ThRb2Cl4IBr in Cm, monoclinic by PET-OMat-S (machine-learned potential) → lowest q = 0 optical phonon frequency ν_opt (minus sign if imaginary) 10.48 cm^-1
Ga3PdSr in I4mm, tetragonal, on the lattice of SrPdAl3 by HSE → theoretical energy gap 0.00 eV
In2LaNaBr6 in R3, rhombohedral by PET-OMAD-S (machine-learned potential) → cell volume per atom 35.4 Å³/atom
ordered Ta3ZnGa0.5Al1.5 in C2, monoclinic by HISS → cell volume per atom 16.2 Å³/atom
Al3RhRu2 in Cmmm, orthorhombic by WC (remark: doubtful: it includes the strain energy of another functional's geometry) → formation energy -0.81 eV atom⁻¹
RhIr3Ti2Ta2 in Fmmm, orthorhombic by r²SCAN → theoretical density 15.37 g/cc, average nearest-neighbor distance 2.744 angstrom, unit-cell parameter a 7.322 angstrom, unit-cell parameter b 8.179 angstrom, cell length c 8.209 angstrom, mean distance d_avg of the 12 nearest atoms from the Ti site 2.797 angstrom
Pb3S2Se in P4/mmm, tetragonal by GGA-PBEsol → lowest q = 0 optical phonon frequency ν_opt (minus sign if imaginary) 20.96 cm^-1
Tl4LiF5 in I4/m, tetragonal by r²SCAN → low-frequency dielectric constant 22.9
Al4CO4 in Cmc2_1, orthorhombic, +2% uniaxial strain along [010], other dimensions held by GGA-PBEsol → low-frequency dielectric constant 6.3
CsLiZrF6 in P312 by HSE → theoretical direct band gap 9.162 eV, harmonic mean of the directional hole effective masses 2.269 m_0, isotropic shear modulus μ (Hill approximation) 9.74 GPa, VRH-averaged elastic modulus E 25.52 GPa, C11 40.42 GPa, C12 18.42 GPa
AlNbO4 in P2/c by DD-RSH-CAM → theoretical energy gap 5.93 eV
Hf3Au6Zn2Ga in Immm, on the lattice of Hf3Rh6Zn2Ga by r2SCAN+rVV10 → electronic density of states near the Fermi level (within about 0.4 eV) 0.266 states/eV per atom
LiBa2O2Br in R-3m, rhombohedral by SevenNet-0 (machine-learned potential) → formation energy -2.32 eV atom⁻¹
Rh3RuSr8 in Pm-3m, cubic by PBEsol+DMFT → largest paramagnetic-state d-shell local moment at long times 0.151 μ_B, maximum short-time (τ = 0) d-shell moment 1.217 μ_B, mass enhancement factor 1.050
TaZrSi2 in Pmc2_1, orthorhombic by TM → cell volume per atom 16.1 Å³/atom
Ag2Au in I4/mmm, +3% biaxial strain in the (001) plane by LDA (remark: without LO-TO splitting) → top zone-centre optical mode 183 cm^-1
ordered Ta0.5Nb0.5W2Mo in P-4m2, tetragonal by SCAN+rVV10 → theoretical energy gap 0.00 eV
CsLaSe2 in R-3m by PET-OMAD-S (machine-learned potential) → bulk elastic modulus 32 GPa
La4Cd3Ga in R-3m by PET-OMAD-S (machine-learned potential) → cell volume per atom 28.0 Å³/atom
Y3InO in Pm-3m by MS-B86bl → theoretical energy gap 0.00 eV
HgAu2SiSSe3 in Cm, monoclinic by WC (remark: doubtful: it includes the strain energy of another functional's geometry) → formation energy -0.13 eV atom⁻¹
NbTaCN in P6_3mc, hexagonal by r²SCAN → intrinsic resistivity at 300 K 23.2 μΩ cm
ordered Mo0.5W0.5N in P-6m2, hexagonal by optB88-vdW → electronic density of states near the Fermi level (within about 0.2 eV) 0.689 states/eV per atom, average v_F 4.625 10⁵ m/s
WOCl4 in I4, tetragonal, +1% biaxial strain in the (001) plane, other dimensions held by rVV10 (remark: without LO-TO splitting) → top zone-centre optical mode 769 cm^-1
VTiP in Pmmn, orthorhombic by MACE-MPA-0 (machine-learned potential) (remark: doubtful) → formation energy -1.10 eV atom⁻¹
WRuNi2 in I-4m2 by GGA-PBEsol (remark: without LO-TO splitting) → top zone-centre optical mode 244 cm^-1
Zn2Ag2MgSr in P-3m1, trigonal by GGA-PBEsol (remark: without LO-TO splitting) → top zone-centre optical mode 213 cm^-1
CaCsN3O6 in R3, rhombohedral by GGA-PBEsol (remark: without LO-TO splitting) → top zone-centre optical mode 1356 cm^-1
PbSnGa2Sr3 in Imm2, orthorhombic by r²SCAN → lowest q = 0 optical phonon frequency ν_opt (minus sign if imaginary) 40.32 cm^-1
SnCdGeO5 in C2/c, monoclinic by GGA-PBEsol → cell volume per atom 12.8 Å³/atom
Mn3LiS4F2 in P-3m1, trigonal, +2% uniaxial strain along [11-20], other dimensions held by PBEsol+DMFT → largest paramagnetic-state d-shell local moment at long times 4.653 μ_B, maximum short-time (τ = 0) d-shell moment 4.689 μ_B
ClF in P2_1/c, monoclinic, at 1.5 GPa by HSE06+BSE → binding energy E_b of the lowest-energy direct exciton 2.577 eV, energy of the first bright exciton 3.415 eV